First-principles data

## tetragonal VW2B2 (space group P4/mbm), Vac_W^{0}, relative to the pure elements, supercell of 30 atoms
r2SCAN+SOC results
ΔE_f: 2.99 eV

## rhombohedral In2Al5P3As4 (space group R3m)
DFT (LDA) results
computed largest gap near E_F: 1.230 eV
computed energy separation between the highest filled and lowest empty states: 1.230 eV

## YAuBi2, (101) film, approximately 8 Å in thickness, {112}-oriented with respect to the parent tetragonal axes
DFT (r2SCAN) results
remark: doubtful: this method may have relaxed the cell to another structure than the given one
work function: 4.02 eV

## Nb5W3 (space group P4/mmm), neutral W-on-Nb antisite (site 2 of 3), 32-atom cell
hybrid DFT (HSE06) results
N(E) within ~0.4 eV of E_F: 0.752 states/eV per atom